Simulation summary

[DFT (r2SCAN)] Pb2Zn3(PO4)2(TeO3)2 in P2_1/c: conduction-band effective mass = 0.52 mₑ
[r2SCAN+rVV10] Rb2AsCl3F2 in P-1: conduction-band effective mass = 1.30 mₑ